DFT results

formula  space group  case  functional  G0W0 quasiparticle band gap including spin-orbit coupling (r2SCAN starting point) [eV]  exchange splitting of the conduction band edge from G0W0 on top of r2SCAN including spin-orbit coupling [eV]  spin-orbit-corrected offset of the lowest empty d level above E_C in single-shot GW starting from r2SCAN [eV]
CuPdO2  Pmna  start: r²SCAN  spin-polarised G0W0 from r2SCAN (with r2SCAN+U's spin-orbit coupling added)  1.71  0.00  0.00
BaCuO2  Cmcm  start: r²SCAN  spin-polarised G0W0 from r2SCAN (with r2SCAN+U's spin-orbit coupling added)  1.90  0.00  0.00
spinel Ni2GeO4  -  start: r²SCAN  spin-polarised G0W0 from r2SCAN (with r2SCAN+U's spin-orbit coupling added)  3.65  0.00  0.86